DFT results

compound, symmetry, functional, remark, ΔH_mix relative to Hf3ZrO (Pm-3m) and Ti3ZrO (Pm-3m) [meV atom⁻¹]
hafnium titanium zirconium oxide (HfTi2ZrO), P4/mmm, MACE-MPA-0 (machine-learned potential), doubtful: the cell and its end members may not have kept one structure, 3.167
Hf5TiZr2O2, I4/mmm, LAK, doubtful: it includes the strain energy of another functional's geometry, 10.71